{"compound": "BeZnTeSe", "space_group": "P1", "method": "GGA-PBEsol", "remark": "doubtful: it relaxed to a cell whose proportions differ from the given one's by over 8%", "calculated band-gap energy [eV]": 1.65}
{"compound": "Fr2ZnF4", "space_group": "I4/mmm", "method": "r2SCAN+D4+SOC", "average electron effective mass [mₑ]": 0.37}
{"compound": "HPbSeCl", "space_group": "C2/m", "system": "+3% biaxial strain in the (001) plane", "method": "r2SCAN+rVV10", "cell parameter a [angstrom]": 11.39, "cell parameter along the b axis [angstrom]": 4.412, "length of lattice vector c [angstrom]": 8.678, "ρ_calc [g cm⁻³]": 5.430, "mean NN distance [angstrom]": 2.116, "minimum first-shell distance around Pb [angstrom]": 2.763}
{"compound": "SnS2", "space_group": "Pbcn", "method": "vdW-DF", "volume [A^3/atom]": 25.0}